Simulation summary

## cubic Co4FeZr [F-43m], under biaxial strain of -1.2% in the (001) plane
DFT (r2SCAN) results
density of states within about 0.2 eV of the Fermi level: 0.745 states/eV per atom
spin polarisation near the Fermi level: -45.38 %
largest spin moment on one atom: 3.102 μB
orbital moment of the most magnetic element: 0.072 μB
energy relative to the unstrained cell: 2.125 meV/atom
mean in-plane stress, positive in tension: -2.264 GPa

## cubic Cu4CoTa [F-43m]
SCAN+rVV10 results
volume: 12 Å³ per atom

## ZnS [P42/mnm]
DD-r2SCANH results
calculated smallest direct gap: 4.091 eV
measured: ZnS (cubic, F-43m): band gap 3.8 eV (single crystal)

## Ti2TaW6 [C2/m]
hybrid DFT (HSE06) results
calculated band gap: 0.0 eV

## monoclinic Pd2TiZrSi4 [Pm], under biaxial strain of +1.5% in the (001) plane
DFT (PBEsol) results
volume: 15 Å³ per atom

## trigonal lanthanum scandate (LaScO3) [P3m1]
SevenNet-0 (machine-learned potential) results
lowest optical phonon at the zone centre (negative if imaginary): 118.0 cm⁻¹

## Zr2PdSi2 [Immm]
DFT (r2SCAN) results
energy of formation: -1.0 eV per atom

## monoclinic Zn4Ru2Sc3 [C2/m]
DFT (LDA) results
density of states within about 0.2 eV of the Fermi level: 0.504 states/eV per atom

## MoAlGe [I4mm]
DFT (LDA) results
density of states within about 0.2 eV of the Fermi level: 0.653 states/eV per atom
mean Fermi velocity: 2.964 10⁵ m/s

## monoclinic cadmium metasilicate (CdSiO3) [P2_1/c], -2% uniaxial deformation along [010]
hybrid DFT (HSE06) results
mean electron mass: 0.39 electron masses

## triclinic C20H16Br2 [P-1]
rVV10 results
remark: doubtful
mean electron mass: 1.55 electron masses

## monoclinic Al5GaP4As2 [Cm], under biaxial strain of +1% in the (001) plane
GFN1-xTB (tight binding) results
energy relative to the unstrained cell: 1.578 meV/atom
mean in-plane stress, positive in tension: 1.141 GPa